formula, symmetry, theory, unit-cell edge length a [Å], unit-cell parameter b [Å], unit-cell parameter c [Å], conventional unit-cell parameter β [°]
SnSi₄C₃Ge₂, "Cm, No. 8", PBE, 12.98, 3.194, 9.274, 126.0